HfSc2Mg (P4/mmm) was studied in DFT-r2SCAN, where its V/N equals 23.4 Å³ per atom.

Within DFT-r2SCAN, LaZrSi3 (P63/mmc) (on the lattice of LaTaSi3) is found to have a ρph(300 K) in the ab plane of 19.80 micro-ohm cm, a phonon contribution to the c-axis resistivity at 300 K of 20.97 micro-ohm cm, an electron-phonon coupling strength λ of 0.210 and an electron mean free path λ (300 K) of 14.74 nm.